First-principles data

Crystal, Space group, System, Functional, Remark, Result
Li5NBr2, "Immm, #71", "neutral N-on-Br antisite, supercell size: 40 atoms, reference: pure elements", DFT-r2SCAN, -, defect formation enthalpy ΔHf 6.17 eV
NaInSi2O6, C2/c, "(001) surface, 10.3 Å film", DFT-PBEsol, -, valence band maximum below the vacuum level 5.84 eV
Mg3Zn8Sn, P3m1, "neutral H interstitial, 36-atom cell", DFT-HSE06, -, mean density of states in a window of roughly ±0.4 eV centred on EF 0.239 states/eV per atom
Al2Ge2O7, "C2/c, #15", -, DFT-r2SCAN, -, average bond length from Al to its 5 closest atoms 1.842 Å
copper antimony disulfide (CuSbS2), "P-1, #2", "neutral missing S atom (4-fold site), supercell size: 32 atoms, reference: pure elements", DFT-HSE06, doubtful: it includes the strain energy of another functional's geometry, defect formation enthalpy ΔHf 1.29 eV
magnesium tin lead selenide MgSn3PbSe5, "Cm, #8", -, r²SCANh, doubtful: it includes the strain energy of another functional's geometry, formation energy referenced to the C2/m phases of MgPb4Se5 and MgSn4Se5 0.533 meV atom⁻¹
rubidium palladium hydride Rb2PdH4, "I4/mmm, #139", "(100) facet, 15.0 Å slab", SOGGA, -, valence band maximum below the vacuum level 4.50 eV
cadmium lead tantalum oxide CdPb3Ta4O14, "R-3m, #166", -, MACE-MPA-0+D3(BJ) (machine-learned potential), -, K0 174 GPa